Simulation summary

When the point defect Se$_\text{S}$ (site 2 of 4) in wurtzite-kesterite ZnAg$_2$SiS$_4$ (1/16 substitution) is calculated with OFR2 (remark: doubtful: it includes the strain energy of another functional's geometry), the ΔE$_{sub}$ is 0.4 eV.

We ran vdW-DF3-opt1 on the (100) facet of ZrY$_2$P$_3$ (space group #139) (d$_{slab}$ = 7.7 Å) and found that its electron work function is 3.9 eV.